DFT results

Formula  Space group  System  Theory  Remark  Result  measured
EuGe2-type CaSi2  P-3m1  (11-20) surface, 9.7 Å film  DFT (PBEsol)  -  density of states within about 0.2 eV of the Fermi level 0.272 states/eV per atom  -
NiPt  -  (110) film, about 12 Å thick ({100} on the underlying cubic axes), with Si for the outermost Pt  DFT (PBE)  -  density of states within about 0.2 eV of the Fermi level 1.132 states/eV per atom; spin polarisation near the Fermi level -34.73 %; largest spin moment on one atom 0.540 μB  -
TaWN2(11-20) surface  P-6m2  5.8 Å thin film  DFT (PBEsol)  -  density of states within about 0.2 eV of the Fermi level 0.531 states/eV per atom  -
ZrTe2  P-3m1  isolated sheet, 4-layer-thick film  LDA (VWN)  -  density of states within about 0.2 eV of the Fermi level 0.342 states/eV per atom  -
TiNbAl4(010) surface  Amm2  3.9 Å thin film  DFT (PBEsol)  -  density of states within about 0.2 eV of the Fermi level 1.000 states/eV per atom  -
HfSi(10-10) surface  P6_3/mmc  9.6 Å thin film  PW91  doubtful  density of states within about 0.2 eV of the Fermi level 0.304 states/eV per atom  -
CsCl-type LiAg(110) surface  -  4.4 Å thin film  PW91  -  density of states within about 0.2 eV of the Fermi level 0.308 states/eV per atom  -
SrCu2O3  Pmmn  (100) surface, 9.9 Å film  DFT (PBE)  -  density of states within about 0.2 eV of the Fermi level 0.630 states/eV per atom  -
Fe2SeTe(100) surface  Pmmn  3.9 Å thin film  DFT (PBEsol)  doubtful  density of states within about 0.2 eV of the Fermi level 1.088 states/eV per atom  -
MoRe(10-10) surface  R-3m  5.6 Å thin film  DFT (PBEsol)  -  density of states within about 0.2 eV of the Fermi level 1.279 states/eV per atom  -
FeNiF4  Cmmm  (010) surface, 10.1 Å film  DFT (PBEsol)  -  density of states within about 0.2 eV of the Fermi level 0.840 states/eV per atom; spin polarisation near the Fermi level -100 %; largest spin moment on one atom 3.786 μB  -
Fe2Ni  P-3m1  -  DFT (PBE)  -  density of states within about 0.2 eV of the Fermi level 1.240 states/eV per atom; mean Fermi velocity 2.683 10⁵ m/s; spin polarisation near the Fermi level -48.68 %; largest spin moment on one atom 2.452 μB  -
marcasite FeTe2(010) surface  Pnnm  12.3 Å thin film  DFT-LDA  doubtful  density of states within about 0.2 eV of the Fermi level 0.797 states/eV per atom  -
WTe2  Pmn21  sheet, 2 layers  rVV10  -  density of states within about 0.2 eV of the Fermi level 0.194 states/eV per atom  -
Ni  Fm-3m  -  DFT (PBEsol)  -  density of states within about 0.2 eV of the Fermi level 1.643 states/eV per atom; mean Fermi velocity 2.885 10⁵ m/s; spin polarisation near the Fermi level -79.76 %; largest spin moment on one atom 0.653 μB  ordered moment = 0.6 μB (fcc, for Ni, 0 K, neutron diffraction)
ZrTiSe4  P2/m  isolated sheet, 2-layer-thick film  r2SCAN+D3(BJ)  doubtful  density of states within about 0.2 eV of the Fermi level 0.106 states/eV per atom  -